First-principles data

ClInO (Pmmn) by r2SCAN+rVV10 => electron effective mass 0.35 electron masses
Ba4CdZnAs4 (I222) by r2SCAN+rVV10 => electron effective mass 0.62 electron masses
AlBN2 (R-3m) by r²SCAN => electron effective mass 0.72 electron masses
Al2TeO6 (P-31m) by r²SCAN => electron effective mass 0.37 electron masses
orthorhombic Br2Pb by r2SCAN+rVV10 => electron effective mass 0.65 electron masses
Cs2I6SbTl (I4/m) by r2SCAN+rVV10 => electron effective mass 0.20 electron masses
ClIn (Cmcm) by r²SCAN => electron effective mass 0.28 electron masses
BeCN2Si2 (Cm) by r²SCAN => electron effective mass 0.36 electron masses
CsSe3YZn (Cmcm) by r²SCAN => electron effective mass 0.60 electron masses
NaCuO2 (C2/m) by r²SCAN => electron effective mass 0.92 electron masses
As2Mn3 (P4_2/nmc) by r2SCAN+rVV10 => electron effective mass 2.24 electron masses
NiO2Sr (Fd-3m) by r2SCAN+U => electron effective mass 0.56 electron masses